Simulation summary

## bare Ru(0001), band of the scissor of CH2 bonded to C and three Ru (one mode per cell) at the reacting site before the step ZnEt* → Zn* + Et* (earlier: ZnEt2 dissociates at its bond to Et), 1.0 nm² cell
rev-vdW-DF2 results
remark: such values missed their lab check in r2SCAN+rVV10
ω_harm: 1147 cm-1

## cubic Y2O3, Si_Y–N_O center, charge +3, C1 symmetry, local vibrational mode: the 2nd highest of 5
PBEsol at r2SCAN's lattice results
remark: its lab check passed, but had no case like this
harmonic vibrational wavenumber: 871 cm-1

## low-cristobalite SiO2(101) (single-silanol coverage: 4.9 nm⁻²), band of the bend of OH bonded to Hf and Si (one mode per cell) at the reacting site after the step O-HfCl3* + H2O2 → O-HfCl2(OOH)* + HCl (earlier: HfCl4 binds at O-H and loses Cl as HCl), 1.6 nm² surface cell
GGA-PBEsol results
remark: such values missed their lab check in r2SCAN+rVV10; the product may have lower forms
ω_harm: 1234 cm-1

## InGaZnO4 [#10], O_i–Al_Ga center, Ga and Zn ordered in rows, charge -2, C1 symmetry, local vibrational mode: the 2nd highest of 3 found about its light atoms
RPBE at r2SCAN's lattice results
remark: its lab check passed, but had no case like this; the structure may be metastable in r2SCAN; may lie within the host's longitudinal optical band
harmonic vibrational wavenumber: 710 cm-1